Simulation summary

## monoclinic HfO2 in P21/c, interstitial W, charge +1, spin 1/2, about C1 symmetry, nucleus: O with 1 W at 2.10 Å and 3 Hf at 2.10 to 2.19 Å, 2.1 Å from the atom with the most spin, mean of 2 alike
HSE06 hybrid DFT results
principal ¹⁷O hyperfine value (smallest in size): 1.96 MHz
principal ¹⁷O hyperfine value (middle in size): 3.79 MHz
principal ¹⁷O hyperfine value (largest in size): -7.20 MHz
core-polarization part of the isotropic ¹⁷O hyperfine coupling: 1.25 MHz

## N on O's site in amorphous Ga-Zn oxide (Ga:Zn = 2:1), charge -1, as a nitride ion, with N bonded to Ga at 1.85 Å, Ga at 1.85 Å, Ga at 1.89 Å, Zn at 2.43 Å
r2SCAN meta-GGA results
remark: a learned potential made the glass
highest harmonic wavenumber of the defect's atoms, with the host held: 788 cm-1
Bader charge of that N: -1.64 e

## aqueous cleavage of the Si-O bond of SiF3-OAs(OH)2 (a cluster model of arsenic-doped oxide) by HF with H3O⁺, reactants plus 3 explicit H2O, preformed etchant complex conc. 1 M, associative mechanism
ωB97M-V/SMD//B3LYP-D4 results
remark: this method missed its lab check
Gibbs energy of the third intermediate relative to the separated reactants (adduct, 25 °C): -0.5 kJ/mol
Gibbs energy of the fourth transition state relative to the separated reactants (Si-O breaks, 25 °C): 20.2 kJ/mol
Gibbs energy of the product complex relative to the separated reactants (25 °C): -1.7 kJ/mol

## AlN(0001) with every outermost Al atom capped, 75% by NH$_{2}$ and 25% by NH$_{3}$, reaction N-H* + Mo(cht)(CO)3 → N-Mo(CO)3(cht·H)* (Mo(cht)(CO)3 = tricarbonyl(cycloheptatriene)molybdenum), slab cell with a surface area of 1.00 nm²
r2SCAN+rVV10 results
remark: the polar slab has an unscreened field
Bader charge of the reacting N atom at the transition state: -1.48 e
Bader charge of the reacting H atom at the transition state: 0.25 e
Bader charge of the reacting Mo atom at the transition state: 1.41 e
Bader charge of the reacting C atom at the transition state: -0.11 e

## gaseous BCl3(thf)⁺, doublet, cation of: trichloro(tetrahydrofuran)boron
ωB97X-D3(BJ) results
shortest B-Cl distance (center to ligand): 1.749 Å
longest B-Cl distance (center to ligand): 1.904 Å
B-O distance: 1.471 Å
smallest Cl-B-Cl angle: 84 degrees
largest Cl-B-Cl angle: 117 degrees
smallest Cl-B-O angle: 111 degrees

## isolated P⁰–Sn⁰ atom pair, lowest state found, referenced to the free atoms
scalar-relativistic r2SCAN results
remark: not checked against measurements
interaction energy (2 Å apart): -1.962 eV
interaction energy (2.2 Å apart): -2.704 eV

## *Zn(C$_{2}$H$_{5}$)$_{2}$F → *Zn(C$_{2}$H$_{5}$)$_{2}$ + *F over Mo(110)
harmonic transition-state theory on optB88-vdW//rev-vdW-DF2 results
remark: the same calculation in rev-vdW-DF2 missed its lab check on barriers; a bond is so stretched that an adsorbate may be little more than its pieces; the path may not begin at the reactant's pose; no saddle was found on the path
log10 of the forward rate constant in s⁻¹ (200 °C): 12.9
log10 of the forward rate constant in s⁻¹ (300 °C): 13.0
log10 of the forward rate constant in s⁻¹ (400 °C): 13.1

## SiOCH, modeled as methylated amorphous SiO$_{2}$ with 2.8 Si-CH$_{3}$ and 1.4 OH per nm², reaction Mo(C6H6)2 → Mo(C6H6)* + C6H6, supercell area 1.45 nm², p$_{gas}$ = 10 Pa
transition-state theory on optB88-vdW//r2SCAN+rVV10 results
remark: r2SCAN+rVV10 missed its lab check on sticking probabilities; a lower path may exist; a structure isn't fully relaxed; an upper limit; from a constrained structure, not a true saddle; one patch of a glass that a learned potential made; the slab may have a lower form; with estimated vibrations
log10 of the net rate per site in s⁻¹, ignoring competing reactions (150 °C): -20.1
log10 of the net rate per site in s⁻¹, ignoring competing reactions (250 °C): -15.7
log10 of the net rate per site in s⁻¹, ignoring competing reactions (350 °C): -12.7
log10 of the net rate per site in s⁻¹, ignoring competing reactions (450 °C): -10.5